DFT results

We ran rev-vdW-DF2 on HCO adsorbed on the MeCp-precovered Ir(211) surface (1.6 MeCp/nm²) (cell cross-section 1.82 nm^2) (remark: this method missed its lab check on clean surfaces; the clean surface's cell may differ in width) and found that its change in adsorption energy from the clean surface (positive if weaker) is 0.00 eV. We ran RPBE//rev-vdW-DF2 on Al(CH₃)₃ adsorbed on Al-terminated RuAl(100) precovered with 2.5 ethylcyclopentadienyl (EtCp) per nm² (cell cross-section 1.61 nm^2) (remark: the same calculation in rev-vdW-DF2 missed its lab check on clean surfaces; the clean surface's cell may differ in width; it binds differently on the clean surface) and found that its change in adsorption energy from the clean surface (positive if weaker) is 0.86 eV. We ran optB88-vdW//rev-vdW-DF2 on the CH₃O adsorbate on ruthenium (101̄5) with ethylbenzene preadsorbed at an areal density of 1.8 nm⁻² (1.69 nm² cell, PhEt: ethylbenzene) (remark: the same calculation in rev-vdW-DF2 missed its lab check on clean surfaces; the clean surface's cell may differ in width) and found that its change in adsorption energy from the clean surface (positive if weaker) is 0.08 eV. We ran optB88-vdW//rev-vdW-DF2 on Co(iPr-dad)2 adsorbed on Si-terminated CoSi2(111) precovered with 6.1 Co per nm² (1.49 nm² cell, iPr-dad: 1,4-diisopropyl-1,4-diazabutadiene) (remark: the same calculation in rev-vdW-DF2 missed its lab check on clean surfaces; it binds differently on the clean surface) and found that its change in adsorption energy from the clean surface (positive if weaker) is -1.73 eV. We ran rev-vdW-DF2 on RhCl(PF₃)₂* on CH₃-precovered Rh(211), 7.9 CH₃ nm⁻² (cell cross-section 1.78 nm^2) (remark: this method missed its lab check on clean surfaces; the layer rearranges into a higher form than its reference, and a lower one may exist; a pose with a barely broken bond is lower; an adsorbed state may be short-lived; a bond is so stretched that an adsorbate may be little more than its pieces; it may split as it lands; the search may have missed a lower arrangement of the layer) and found that its change in adsorption energy from the clean surface (positive if weaker) is 3.29 eV. When HCOO adsorbed on Mo(321) precovered with 3.0 (CH3)3CN per nm² (1.67 nm² cell) is calculated with rev-vdW-DF2 (remark: this method missed its lab check on clean surfaces; the layer rearranges into a higher form than its reference, and a lower one may exist; the layer has a lower arrangement that the search missed; the search may have missed a lower arrangement of the layer; the clean surface's cell may differ in width), the change in adsorption energy from the clean surface (positive if weaker) is 0.15 eV. When SiH₄ adsorbed on the mixed nickel/silicon-terminated (111) face of NiSi already covered with 6.9 chlorine atoms per square nanometer (cell cross-section 1.16 nm^2) is calculated with optB88-vdW//rev-vdW-DF2 (remark: the same calculation in rev-vdW-DF2 missed its lab check on clean surfaces; it binds differently on the clean surface), the change in adsorption energy from the clean surface (positive if weaker) is 0.01 eV. When SiH3CH3 adsorbed on Si-terminated tetragonal MoSi2(112) precovered with 12.1 O per nm² (1.24 nm² cell) is calculated with rev-vdW-DF2 (remark: this method missed its lab check on clean surfaces; the surface itself rearranges; the layer has a lower arrangement that the search missed; may include a further rebuilding of the surface; it binds differently on the clean surface), the change in adsorption energy from the clean surface (positive if weaker) is -0.31 eV. We ran optB88-vdW//rev-vdW-DF2 on PF₃ adsorbed on Si-terminated PtSi(011) (axes b < a < c) with 10.1 Si per nm² adsorbed beforehand (cell cross-section 1.58 nm^2) (remark: the same calculation in rev-vdW-DF2 missed its lab check on clean surfaces; it binds differently on the clean surface) and found that its change in adsorption energy from the clean surface (positive if weaker) is 0.10 eV. We ran rev-vdW-DF2 on CH₃ adsorbed on the Al/Ni-terminated (110) surface of NiAl precovered with 2.4 dmap per nm² (1.64 nm² cell, dmap: 1-dimethylamino-2-propoxide) (remark: this method missed its lab check on clean surfaces; the layer rearranges into a lower form than its reference; the clean surface's cell may differ in width) and found that its change in adsorption energy from the clean surface (positive if weaker) is 0.14 eV. We ran r²SCAN+rVV10//rev-vdW-DF2 on AlI₃ adsorbed on the mixed aluminum/scandium-terminated (111) face of Al₃Sc already covered with 7.7 bromine atoms per square nanometer (cell cross-section 1.16 nm^2) (remark: the same calculation in rev-vdW-DF2 missed its lab check on clean surfaces; it binds differently on the clean surface) and found that its change in adsorption energy from the clean surface (positive if weaker) is 1.79 eV. When Si₃H₈* on Co/Si-terminated CoSi(100) bearing 1.3 pre-adsorbed N,N′-diisopropylacetamidinate (iPr-amd) ligands per nm² (1.56 nm² cell, iPr-amd: N,N'-diisopropylacetamidinate) is calculated with RPBE//rev-vdW-DF2 (remark: the same calculation in rev-vdW-DF2 missed its lab check on clean surfaces; an adsorbate has partly split; an adsorbed state may be short-lived; it may split as it lands; the clean surface's cell may differ in width), the change in adsorption energy from the clean surface (positive if weaker) is 1.02 eV. We ran RPBE//rev-vdW-DF2 on Ti(C₆H₆)₂ coadsorbed with a pre-existing N(CH₃)₂ adlayer (3.9 per nm²) on Si-terminated C54-TiSi₂(111) (cell cross-section 1.82 nm^2) (remark: the same calculation in rev-vdW-DF2 missed its lab check on clean surfaces; it binds differently on the clean surface) and found that its change in adsorption energy from the clean surface (positive if weaker) is 0.09 eV. We ran RPBE//rev-vdW-DF2 on Si2H6 adsorbed on Si-terminated Mo3Si(110) precovered with 14.8 F per nm² (1.35 nm² cell) (remark: the same calculation in rev-vdW-DF2 missed its lab check on clean surfaces; the surface itself rearranges; the layer rearranges into a lower form than its reference; it may split as it lands; an adsorbate has partly split; may include a further rebuilding of the surface; it binds differently on the clean surface) and found that its change in adsorption energy from the clean surface (positive if weaker) is 1.01 eV. When Si₂Cl₆ adsorbed on Si-terminated IrSi(011) (axes b < a < c) precovered with 19.1 Ir per nm² (cell cross-section 1.57 nm^2) is calculated with rev-vdW-DF2 (remark: this method missed its lab check on clean surfaces; the surface itself rearranges; it binds differently on the clean surface), the change in adsorption energy from the clean surface (positive if weaker) is -0.29 eV. We ran optB88-vdW//rev-vdW-DF2 on adsorbed AlI₃ on CoAl(110) (mixed Al/Co termination, CO precoverage 6.6 nm⁻²) (cell cross-section 0.91 nm^2) (remark: the same calculation in rev-vdW-DF2 missed its lab check on clean surfaces; an adsorbate has partly split; it may split as it lands; a ligand has nearly left the adsorbed molecule; it binds differently on the clean surface) and found that its change in adsorption energy from the clean surface (positive if weaker) is 1.84 eV. We ran r²SCAN+rVV10//rev-vdW-DF2 on RhCl(CO)₂ adsorbed on the mixed aluminum/rhodium-terminated (110) face of RhAl already covered with 5.9 chlorine atoms per square nanometer (cell cross-section 1.01 nm^2) (remark: the same calculation in rev-vdW-DF2 missed its lab check on clean surfaces; an adsorbed state may be short-lived; it may split as it lands) and found that its change in adsorption energy from the clean surface (positive if weaker) is 1.43 eV. We ran RPBE//rev-vdW-DF2 on atomic N adsorbed on Si-terminated NbSi2(10-12) precovered with 3.9 Cl per nm² (1.53 nm² cell) (remark: the same calculation in rev-vdW-DF2 missed its lab check on clean surfaces; the surface itself rearranges) and found that its change in adsorption energy from the clean surface (positive if weaker) is -0.16 eV. We ran r²SCAN+rVV10//rev-vdW-DF2 on RhF₆ adsorbed on Si-terminated RhSi(011) (MnP type, axes b < a < c) carrying 7.6 preadsorbed I per nm² (cell cross-section 1.58 nm^2) (remark: the same calculation in rev-vdW-DF2 missed its lab check on clean surfaces; the layer rearranges into a higher form than its reference, and a lower one may exist; it may split as it lands) and found that its change in adsorption energy from the clean surface (positive if weaker) is 2.13 eV. We ran optB88-vdW//rev-vdW-DF2 on SiH₃N(CH₃)₂ on Ni-terminated δ-Ni₂Si(100) (b < a < c setting) with 2.9 CH₂CHCH₂ nm⁻² preadsorbed (cell cross-section 1.05 nm^2) (remark: the same calculation in rev-vdW-DF2 missed its lab check on clean surfaces; the layer rearranges into a higher form than its reference, and a lower one may exist; it may split as it lands; an adsorbed state may be short-lived) and found that its change in adsorption energy from the clean surface (positive if weaker) is 0.84 eV.